Calculated properties

| formula | case | theory | remark | total electron-impact ionization cross section at 70 eV [Å²] | total electron-impact ionization cross section at 100 eV [Å²] | total electron-impact ionization cross section at 200 eV [Å²] | total electron-impact ionization cross section at 500 eV [Å²] | total electron-impact ionization cross section at 1000 eV [Å²] |
|---|---|---|---|---|---|---|---|---|
| gaseous Se(vinyl)Cl | name: chloro(vinyl)selenium | binary-encounter-Bethe (BEB) theory on Hartree-Fock orbitals with an ωB97M-V threshold | not checked against measurements | 11.8 | 11.2 | 8.62 | 4.92 | 2.95 |
| gaseous GeCl3(NC4H8) | name: trichloro(pyrrolidino)germane | binary-encounter-Bethe (BEB) theory on Hartree-Fock orbitals with an ωB97M-V threshold | not checked against measurements | 22.9 | 22.3 | 17.6 | 10.2 | 6.17 |
| gaseous RuH2(PF3)3 | name: dihydridotris(trifluorophosphine)ruthenium | binary-encounter-Bethe (BEB) theory on Hartree-Fock orbitals with an ωB97M-V threshold | not checked against measurements; Hartree-Fock's electronic state may differ from DFT's | 18.7 | 19.9 | 18.0 | 11.7 | 7.44 |
| gaseous RuF(CO)2 | name: dicarbonylfluororuthenium | binary-encounter-Bethe (BEB) theory on Hartree-Fock orbitals with an ωB97M-V threshold | not checked against measurements; Hartree-Fock's electronic state may differ from DFT's | 9.98 | 10.4 | 9.17 | 5.86 | 3.68 |
| gaseous WHF2 | name: difluorohydridotungsten | binary-encounter-Bethe (BEB) theory on Hartree-Fock orbitals with an ωB97M-V threshold | not checked against measurements; Hartree-Fock's electronic state may differ from DFT's; a ground state's spin is unsure | 6.64 | 6.81 | 5.90 | 3.75 | 2.35 |
| gaseous Ti(OEt)4 | name: tetraethoxotitanium | binary-encounter-Bethe (BEB) theory on Hartree-Fock orbitals with an ωB97M-V threshold | not checked against measurements; Hartree-Fock's electronic state may differ from DFT's | 29.3 | 29.4 | 24.2 | 14.7 | 8.99 |
| gaseous MgClI | name: chloroiodomagnesium | binary-encounter-Bethe (BEB) theory on Hartree-Fock orbitals with an ωB97M-V threshold | not checked against measurements | 11.1 | 10.1 | 7.36 | 4.03 | 2.37 |
| gaseous AsH2Ph | name: phenylarsine | binary-encounter-Bethe (BEB) theory on Hartree-Fock orbitals with an ωB97M-V threshold | not checked against measurements | 17.1 | 16.3 | 12.7 | 7.30 | 4.40 |